Calculated properties

- splitting of Al(CH₃)Cl₂* into co-products AlCl₂* and CH₃* on the (111) face of molybdenum: harmonic transition-state theory on optB88-vdW//rev-vdW-DF2 (remark: the same calculation in rev-vdW-DF2 missed its lab check on barriers) log10 of the forward rate constant in s⁻¹ at 200 °C 6.4, log10 of the forward rate constant in s⁻¹ at 300 °C 7.5, log10 of the forward rate constant in s⁻¹ at 400 °C 8.2, log₁₀(k_−1/s⁻¹), reverse step, per site with θ = 1 for each reacting adsorbate, T = 300 °C 8.2, log10 of the reaction probability per incident gas molecule at 300 °C 0.0
- gaseous TiCl3(O2CH), name: trichloro(formato)titanium: ωB97M-V//ωB97X-D3(BJ) energy of the rearranged cation relative to the cation at the neutral geometry -0.78 eV, negative-ion energy change on relaxing from the neutral's geometry -0.54 eV
- gas-phase reaction MoO(NMe2)4 → Mo(O)H(NMe2)3 + MeN=CH2: r2SCAN-D4//PBE0-D3(BJ) (remark: not checked against measurements) enthalpy of activation at 298 K (one step) 168.5 kJ/mol
- gas-phase reaction Mo(N(CH3)2)4 → Mo(CH3NCH2)(N(CH3)2)2 + HN(CH3)2: transition-state theory on PBE0-D3(BJ) with Lindemann falloff (remark: the same calculation in ωB97M-V missed its lab check on main-group rates; the products need a change of spin) lg(k/s⁻¹) at 300 °C in 100 Pa of N₂ -2.1
- an adlayer of atomic Mo on Mo/N-terminated β-Mo2N(001), 1.08 nm² cell: optB88-vdW//rev-vdW-DF2 (remark: not checked against measurements; lies above a mixture of thinner and denser layers in rev-vdW-DF2) E_form per adsorbate (mean, 3.7 nm⁻², μ_Mo = bulk Mo) 1.26 eV, E_form per adsorbate (mean, 5.6 nm⁻², μ_Mo = bulk Mo) 1.08 eV, E_form per adsorbate (mean, 13.0 nm⁻², μ_Mo = bulk Mo) 0.77 eV, E_form per adsorbate (mean, 16.7 nm⁻², μ_Mo = bulk Mo) 0.54 eV
- ruthenium metal in P6₃/mmc, #194, As replacing Ru at the I_2 fault, (0001) plane,: r²SCAN (remark: not checked against measurements) segregation energy at the site closest to the fault plane (negative = bound) -0.607 eV
- β-phase Ga₂O₃ (C2/m) doped on Ga sites to Mo/(Mo + Ga) = 1.67 at.% (6.3×10²⁰ Mo atoms/cm³), periodic array of neutral dopants, site beside 6 O, at the undoped r2SCAN lattice, no spin-orbit coupling: TASK on r2SCAN geometries (remark: not checked against measurements) calculated mean energy of the lowest majority-spin impurity band in the gap (above the valence band edge) 2.46 eV, calculated bottom of the lowest majority-spin impurity band in the gap (above the valence band edge) 2.46 eV, calculated top of the lowest majority-spin impurity band in the gap (above the valence band edge) 2.46 eV, degree of filling of the lowest majority-spin impurity band in the forbidden gap 100 %, share on Mo of the lowest majority-spin impurity band in the gap 82 %, share on Mo's neighbors of the lowest majority-spin impurity band in the gap 10 %
- decomposition of chemisorbed or physisorbed CH₂ to surface-bound CH and H on Al/Co-terminated CoAl(110): rev-vdW-DF2 transition-state C–H bond length for the bond being broken 1.50 Å, absolute value of the transition-state imaginary frequency, frozen slab 672 cm⁻¹, q_Bader(ads) at the TS -0.82 e, zero-point energy correction to the forward activation energy -0.06 eV